PBEsol gives Rb4SiCN4 (space group C2/m) (on the lattice of K4SiCN4) (remark: without LO-TO splitting) a highest optical phonon frequency at Γ of 1985 1/cm.

M11 gives Fr$_{3}$At$_{2}$IBr$_{3}$Cl$_{3}$ (space group Cm, #8) a theoretical E$_{g}$ (direct) of 7.679 eV.

r2SCAN gives FeCo$_{4}$Mn (space group P6/mmm, #191) (uniaxial strain ε = -2.4% along [0001]) (remark: doubtful) a magnetization M of 1.01 μ_B/atom.

HSE03 gives V$_{4}$N$_{2}$AsSb (space group P$\bar{6}$m2, #187) (using the Ti$_{4}$N$_{2}$AsSb cell parameters) an electronic density of states near the Fermi level (within about 0.2 eV) of 0.795 states/eV per atom.

r2SCAN+rVV10 gives Sc$_{3}$BiSeTe$_{5}$ (space group Cm, #8) ((100)-plane biaxial strain: +1%) a wavenumber of the lowest-lying optical phonon at the Brillouin zone centre (negative if imaginary) of 44.20 1/cm.

PBEsol gives Ba$_{2}$TiFeO$_{6}$ (space group Fm$\bar{3}$m, #225) (remark: doubtful; without LO-TO splitting) a highest optical phonon frequency at Γ of 692 1/cm.

PBEsol gives Zn$_{2}$CdHgS$_{3}$Se (space group Amm2, #38) ((100)-plane biaxial strain: +1.5%) a wavenumber of the lowest-lying optical phonon at the Brillouin zone centre (negative if imaginary) of 31.02 1/cm.

r2SCAN gives SrTiIrIn (space group F$\bar{4}$3m, #216) (remark: doubtful: the cell is unstable against strain in DFT) a single-crystal elastic constant C11 of 146.7 GPa, a single-crystal elastic constant C12 of 88.07 GPa and a single-crystal elastic constant C44 of -17.26 GPa.

r2SCAN gives Gd$_{2}$Si$_{2}$O$_{7}$ (space group C2/m, #12) (P = 20 GPa) a maximum atom-resolved spin moment of 6.894 μ_B.

HSE06 predicts that tetragonal zircon BiVO$_{4}$ (space group I4$_{1}$/amd, #141) (remark: doubtful: it includes the strain energy of another functional's geometry) has a ΔE$_{f}$ of -1.97 eV/atom.

PBEsol predicts that CsK$_{2}$BiF$_{6}$ (space group R3, #146) (P = 6 GPa) has an atomic volume of 17.7 Å3/atom.

HSE06 gives Mg$_{2}$RhAlIn$_{2}$ (space group C2/m, #12) a theoretical bandgap of 0.00 eV.

HSE06 predicts that MoRh6Al (space group P4/mmm) has an electronic density of states near the Fermi level (within about 0.2 eV) of 0.386 states/eV per atom.

MACE-MPA-0 (machine-learned potential) predicts that Y$_{2}$CoPtB (space group P4/mmm, #123) ((110)-plane biaxial strain: +3%) has a strain energy of 19.52 meV atom⁻¹ and an avg. in-plane stress (+ = tension) of 5.340 GPa.

PBEsol gives Ca$_{2}$SiO$_{4}$ (space group C2/c, #15) a relative energy E$_{rel}$ (reference: Pnma structure) of 50.81 meV atom⁻¹.

PBEsol gives VPd$_{2}$Cu (space group I4/mmm, #139) an atomic volume of 13.3 Å3/atom.